Computed values

[DFT-r2SCAN] rhombohedral Sc2InAl2N5 [#160], neutral Vac(Al) defect (site 1 of 2), periodic cell with 40 atoms (remark: doubtful: the moment doesn't fit the electron count, so bands are partly filled on this k-mesh): M_tot per cell = 2.75 μ_B, highest spin moment of any atom = 0.282 μ_B
[DFT-PBEsol] rhombohedral CsCaH3 (cesium calcium hydride) [#166], Na(Ca) defect, 1 in every 7, with -1% equibiaxial strain parallel to (111) in the ordered crystal's frame: M_tot per cell = 1 μ_B, highest spin moment of any atom = 0.100 μ_B
[DFT-r2SCAN] rhombohedral InBiC3N6 [#161], Sn(Bi) defect, 1/4 substitution: M_tot per cell = 1 μ_B, highest spin moment of any atom = 0.175 μ_B
[PBEsol+U] cubic WO3 (tungsten trioxide) [#221], neutral Vac(W) defect, periodic cell with 32 atoms: M_tot per cell = 6 μ_B, highest spin moment of any atom = 0.852 μ_B